Simulation summary

orthorhombic ThFe2CSi in Cmcm, Th_Fe× defect, 30-atom cell, μi = μi(pure element) by r²SCAN (remark: doubtful: it includes the strain energy of another functional's geometry) => formation energy 3.6 eV
monoclinic In6Ga2PAs7 in Pm, P_i× defect, 32-atom cell, μi = μi(pure element) by GGA-PBEsol => formation energy 2.2 eV
hexagonal W4MoN5 (tungsten molybdenum nitride) in P-6m2, V_N× defect (site 2 of 3), 40-atom cell, μi = μi(pure element) by AM05 (remark: doubtful: it includes the strain energy of another functional's geometry) => formation energy 0.4 eV
TaMo3S6Se2 in Imm2, neutral S vacancy (next to 3 Mo), 24-atom cell, from the pure elements by optB88-vdW (remark: doubtful: it includes the strain energy of another functional's geometry) => formation energy 3.2 eV
rock-salt ZrN in Fm-3m, neutral B interstitial, 32-atom cell, Zr-rich by GGA-PBEsol => formation energy 3.9 eV
D023 ZrAl3, V_Al× defect (site 1 of 3), supercell size: 40 atoms, chemical potential limit: Al-rich by LDA (remark: doubtful: it includes the strain energy of another functional's geometry) => formation energy 2.1 eV
tetragonal LaIrSi3 (lanthanum iridium silicide) in I4mm, V_Ir× defect, 25-atom cell, μi = μi(pure element) by PET-MAD-S 1.6 (machine-learned potential) => formation energy 3.8 eV
GeSSe in C2, neutral Ge-on-S antisite, 36-atom cell, from the pure elements by GGA-PBEsol => formation energy 1.3 eV
cubic intermetallic VMn in Pm-3m, Vac_Mn× defect, supercell size: 32 atoms, chemical potential limit: Mn-rich by GGA-PBEsol (remark: doubtful: it includes the strain energy of another functional's geometry) => formation energy 2.6 eV
In2PAs in P-4m2, neutral P vacancy, 32-atom cell, from the pure elements by PET-OMAD-S (machine-learned potential) => formation energy 2.2 eV
hexagonal Ge3Si3N8 in P-6, Si_Ge× defect, 28-atom cell, μi = μi(pure element) by LDA (remark: doubtful: it includes the strain energy of another functional's geometry) => formation energy -2.5 eV
hexagonal GeSb4Te7 in P-3m1, neutral Sb-on-Te antisite (site 2 of 4), 36-atom cell, from the pure elements by optB88-vdW (remark: doubtful: it includes the strain energy of another functional's geometry) => formation energy 0.4 eV
triclinic Sb4SeTe5 in P-1, V_Te× defect (site 3 of 3), 30-atom cell, μi = μi(pure element) by PET-OMat-S+D3(BJ) (machine-learned potential) => formation energy 1.7 eV
rhombohedral CdSnF6 (cadmium tin fluoride) in R-3, Sn_Cd× defect, 32-atom cell, μi = μi(pure element) by GGA-PBE => formation energy -0.2 eV
orthorhombic WTi3Si4 (tungsten titanium silicide) in Pmm2, Si_W× defect, 32-atom cell, μi = μi(pure element) by LDA (remark: doubtful: it includes the strain energy of another functional's geometry) => formation energy 0.6 eV
tetragonal TiIrO4 (titanium iridium oxide) in P-421m, V_O× defect (next to 1 Ir and 2 Ti), 24-atom cell, μi = μi(pure element) by SevenNet-l3i5 (machine-learned potential) => formation energy 2.9 eV
orthorhombic ScNbO4 (scandium niobium oxide) in Pmc21, V_Sc× defect, 24-atom cell, μi = μi(pure element) by GGA-PBE => formation energy 13.3 eV
diamond-cubic Ge in Fd-3m, V_Ge× defect, 32-atom cell, μi = μi(pure element) by optB88-vdW (remark: doubtful: it includes the strain energy of another functional's geometry) => formation energy 1.6 eV; vs experimental value: Ge (diamond cubic, Fd-3m): vacancy formation energy = 2 eV (approximate, charged vacancies, quenching)
o-HfO2 in Pca21, Li_i× defect, supercell size: 24 atoms, chemical potential limit: Hf-rich by GGA-PBEsol => formation energy 2.0 eV
Al4N3P in Pm, neutral Al vacancy (site 4 of 4), under +1.5% of biaxial strain in the (001) plane (on the ordered crystal's own axes), 32-atom cell, from the pure elements by SevenNet-l3i5 (machine-learned potential) => formation energy 4.2 eV
trigonal GaAl5N3As3 in P3m1, V_N× defect (site 2 of 3), 48-atom cell, μi = μi(pure element) by PBE+D4 (remark: doubtful: it includes the strain energy of another functional's geometry) => formation energy 3.1 eV
GeSi5N8 in Pm, neutral N vacancy (site 3 of 8), 28-atom cell, from the pure elements by GGA-PBE (remark: doubtful) => formation energy 5.2 eV
InGa3TeSe3 in P3m1, neutral Te-on-In antisite, under -0.75% of biaxial strain in the (0001) plane (on the ordered crystal's own axes), 32-atom cell, from the pure elements by LDA (remark: doubtful: it includes the strain energy of another functional's geometry) => formation energy 2.2 eV
trigonal Mn2NiO3 (manganese nickel oxide) in P-3m1, V_Mn× defect, 48-atom cell, μi = μi(pure element) by GGA-PBE => formation energy 0.3 eV